DFT results

Formula & Symmetry & Case & Functional & Remark & Result \\
\hline
hexagonal HfB$_2$ & P6/mmm, no. 191 & Ir$_{i}$ & PBEsol on r2SCAN geometries & not checked against measurements; may not be converged with the cell's size; it pushes an atom of B off its site & dissolution energy of Ir, referenced to bulk Ir 8.79 eV \\
RhAl & Pm-3m & Co on Rh's site, rich limits set by the pure elements or spontaneous vacancies, ignoring other compounds & optB86b-vdW on r2SCAN geometries & not checked against measurements & Co impurity formation energy in the Rh-rich limit, referenced to bulk Co 0.99 eV; Co impurity formation energy in the Al-rich limit, referenced to bulk Co -0.74 eV \\
orthorhombic TiSi$_2$ & Cmcm, no. 63 & Ga$_{Ti}$, rich limits from the elemental reference phases or the onset of spontaneous vacancy formation, neglecting secondary compound phases & RPBE on r2SCAN geometries & not checked against measurements & Ga impurity formation energy in the Ti-rich limit, referenced to bulk Ga 4.15 eV; Ga impurity formation energy in the Si-rich limit, referenced to bulk Ga 2.77 eV \\
hexagonal TaSi$_2$ & P6$_2$22, no. 180 & Zr$_{Si}$ & optB86b-vdW on r2SCAN geometries & not checked against measurements & heat of solution of zirconium (references: bulk Zr and bulk Si) 1.85 eV \\
tetragonal IrO$_2$ & P4$_2$/mnm, no. 136 & Mo$_{Ir}$ & DFT (r2SCAN) & not checked against measurements & heat of solution of molybdenum (references: bulk Mo and bulk Ir) -3.39 eV \\
tetragonal Ti$_2$N & P4$_2$/mnm, no. 136 & Br at a vacancy trap on the Ti sublattice, Br adjacent to 4 N and 5 Ti, including the cost of creating the vacancy, HBr as Br source with H$_2$ as by-product, elemental reservoir for the removed Ti & RPBE on rescaled r2SCAN geometries & not checked against measurements & solution energy without ZPE correction 4.82 eV; solution energy with zero-point vibrational energy (ZPVE) evaluated at the r2SCAN level 4.83 eV \\
an extra La atom in amorphous W39Si23N38 & - & relaxed from the largest voids, mean over sites & DFT (r2SCAN) & not checked against measurements; a learned potential made the glass; the glass settled further at some sites; an estimate, as the glass settled further at some sites & dissolution energy relative to bulk La -2.30 eV \\
cubic AuAl$_2$ & Fm-3m, no. 225 & Cd$_{Au}$, rich limits from the elemental reference phases or the onset of spontaneous vacancy formation, neglecting secondary compound phases & DFT (r2SCAN) & not checked against measurements & Cd impurity formation energy in the Au-rich limit, referenced to bulk Cd 2.21 eV; Cd impurity formation energy in the Al-rich limit, referenced to bulk Cd 0.76 eV \\
cubic OsAl & Pm-3m, no. 221 & Sc$_{Os}$ & PBEsol on r2SCAN geometries & not checked against measurements & heat of solution of scandium (references: bulk Sc and bulk Os) 0.08 eV \\
silicon-rich amorphous SiN:H network in which H makes up 13% of the atoms (Si$_{52}$N$_{56}$H$_{16}$ cell) & - & one H2 molecule, guest in the most stable position of one cell, its centre 2.24 Å from the nearest atom of the empty glass, nearest guest–host pair H–H at 2.16 Å & r2SCAN+rVV10 & not checked against measurements; the glass is a bond-switching model & E(host + dissolved gas) − E(host) − E(free gas) -0.11 eV; zero-point correction to the dissolution energy 0.07 eV \\
Ge atom inserted into amorphous TiSi & - & seeded in the largest open-volume sites and relaxed, site-averaged & DFT (r2SCAN) & not checked against measurements; a learned potential made the glass & dissolution energy relative to bulk Ge 0.51 eV \\
hexagonal TaN & P-6m2, no. 187 & Zn$_{N}$, rich limits from the elemental reference phases or the onset of spontaneous vacancy formation, neglecting secondary compound phases & optB86b-vdW on r2SCAN geometries & not checked against measurements; may not be converged with the cell's size & Zn impurity formation energy in the Ta-rich limit, referenced to bulk Zn 6.59 eV; Zn impurity formation energy in the N-rich limit, referenced to bulk Zn 9.26 eV \\
cubic RuAl & Pm-3m, no. 221 & Br at a vacancy trap on the Ru sublattice, Br adjacent to 8 Al and 6 Ru, including the cost of creating the vacancy, HBr as Br source with H$_2$ as by-product, elemental reservoir for the removed Ru & DFT (r2SCAN) & not checked against measurements & solution energy without ZPE correction 4.09 eV; E$_{sol}$ (with ZPE) 4.08 eV \\
an extra Ag atom in hydrogenated amorphous carbon (a-C:H) with 36% H & - & charge 0, mean over cells' lowest sites & r2SCAN+rVV10 on r2SCAN geometries & not checked against measurements; the glass is a bond-switching model; charge or spin leaves the guest in some cells; an electronic state is unsure & dissolution energy relative to bulk Ag 2.02 eV; solution energy relative to an isolated Ag atom -1.16 eV \\
orthorhombic IrSi & Pnma, no. 62 & Mn$_{Ir}$ & DFT (r2SCAN) & not checked against measurements & heat of solution of manganese (references: bulk Mn and bulk Ir) 0.40 eV \\
orthorhombic ZrSi$_2$ & Cmcm, no. 63 & Ni$_{Si}$, energetically preferred site among the inequivalent ones & optB86b-vdW on r2SCAN geometries & not checked against measurements & heat of solution of nickel (references: bulk Ni and bulk Si) -0.07 eV \\
Mg atom inserted into amorphous W$_4$N & - & seeded in the largest open-volume sites and relaxed, site-averaged & PBEsol on r2SCAN geometries & not checked against measurements; a learned potential made the glass; the glass settled further at some sites & dissolution energy relative to bulk Mg 1.28 eV \\
Ta5N6 & P63/mcm & Ru on N's site & optB86b-vdW on r2SCAN geometries & not checked against measurements & solution energy of Ru relative to bulk Ru and N$_2$ 4.43 eV \\
orthorhombic Mo$_2$C & Pbcn, no. 60 & Ga$_{Mo}$, rich limits from the elemental reference phases or the onset of spontaneous vacancy formation, neglecting secondary compound phases & DFT (r2SCAN) & not checked against measurements & Ga impurity formation energy in the Mo-rich limit, referenced to bulk Ga 1.74 eV; Ga impurity formation energy in the C-rich limit, referenced to bulk Ga 1.48 eV \\
Ti5Si3 & P63/mcm & Hf on Ti's site, the lowest of the inequivalent sites & RPBE on r2SCAN geometries & not checked against measurements & heat of solution of hafnium (references: bulk Hf and bulk Ti) -0.07 eV \\
hexagonal Ta$_2$AlC & P6$_3$/mmc, no. 194 & Cl at a vacancy trap on the Ta sublattice, 3 Al and 1 Ta around the Cl atom, energy to form the vacancy counted, Cl$_2$ gas as the Cl source, removed Ta placed in a pure Ta reservoir & r2SCAN+rVV10 on rescaled r2SCAN geometries & not checked against measurements & solution energy without ZPE correction 3.74 eV; solution energy with zero-point vibrational energy (ZPVE) evaluated at the r2SCAN level 3.76 eV \\
tetragonal Nb$_4$N$_3$ & I4/mmm, no. 139 & Ir$_{N}$, energetically preferred site among the inequivalent ones & PBEsol on r2SCAN geometries & not checked against measurements & solution energy of Ir relative to bulk Ir and N$_2$ 7.28 eV \\
Zr atom inserted into amorphous Si$_3$N$_4$ & - & q = +4, midgap Fermi level, mean over the most stable site in each supercell & DD-PBE0 on r2SCAN geometries & not checked against measurements; a learned potential made the glass; the guest binds to a flaw of the glass in some cells & solution energy relative to an isolated Zr atom -3.66 eV \\
interstitial La atom in densified a-SiO$_2$ & - & charge state 0, averaged over the lowest-energy site in each cell & DFT (r2SCAN) & not checked against measurements; the glass is a bond-switching model & dissolution energy relative to bulk La 0.04 eV; solution energy relative to an isolated La atom -3.89 eV \\
Ir atom inserted into amorphous Zn$_2$SiO$_4$ & - & q = -1, midgap Fermi level, mean over the most stable site in each supercell & r2SCAN+rVV10 on r2SCAN geometries & not checked against measurements; a learned potential made the glass & dissolution energy relative to bulk Ir 4.05 eV; solution energy relative to an isolated Ir atom -3.53 eV \\
trigonal W$_2$C & P-31m, no. 162 & In$_{C}$, most favorable crystallographically distinct site, rich conditions limited only by the pure elements or spontaneous vacancies, no other intermetallics or compounds included & DFT (r2SCAN) & not checked against measurements & In impurity formation energy in the W-rich limit, referenced to bulk In 7.31 eV; In impurity formation energy in the C-rich limit, referenced to bulk In 7.39 eV \\
a-C:H (36% H) containing one added Sn atom & - & charge state 0, averaged over the lowest-energy site in each cell & DFT (r2SCAN) & not checked against measurements; the glass is a bond-switching model & dissolution energy relative to bulk Sn 1.50 eV; solution energy relative to an isolated Sn atom -1.63 eV \\
an extra Si atom in amorphous TaC & - & relaxed from the largest voids, mean over sites & PBEsol on r2SCAN geometries & not checked against measurements; a learned potential made the glass; the glass settled further at some sites; an estimate, as the glass settled further at some sites & dissolution energy relative to bulk Si -0.30 eV \\
Ta2N & P-31m & Rh on Ta's site & RPBE on r2SCAN geometries & not checked against measurements & heat of solution of rhodium (references: bulk Rh and bulk Ta) 1.96 eV \\
tetragonal NbAl$_3$ & I4/mmm, no. 139 & Ir$_{Al}$, energetically preferred site among the inequivalent ones & RPBE on r2SCAN geometries & not checked against measurements & heat of solution of iridium (references: bulk Ir and bulk Al) 0.05 eV \\
SnO$_2$ (amorphous) & - & one triplet O2 molecule, guest in the most stable position of one cell, its centre 1.83 Å from the nearest atom of the empty glass, nearest guest–host pair O–O at 2.38 Å & PBE0-D3(BJ) on r2SCAN+rVV10 geometries & not checked against measurements; a learned potential made the glass; the search can miss sites where the gas takes an electron or reacts & E(host + dissolved gas) − E(host) − E(free gas) 1.93 eV \\
hexagonal ZrB$_2$ & P6/mmm, no. 191 & Li$_{Zr}$, rich limits from the elemental reference phases or the onset of spontaneous vacancy formation, neglecting secondary compound phases & DFT (r2SCAN) & not checked against measurements; may not be converged with the cell's size & Li impurity formation energy in the Zr-rich limit, referenced to bulk Li 2.95 eV; Li impurity formation energy in the B-rich limit, referenced to bulk Li -0.25 eV \\